Compound & Space group & Theory & Tellurium 5p occupation number per atom & Occupied Te 5p band center relative to the valence band maximum [eV] \\
\hline
BiAlTe$_{3}$ & P2$_{1}$/m, #11 & r²SCAN+rVV10 & 4.4 & -2.48 \\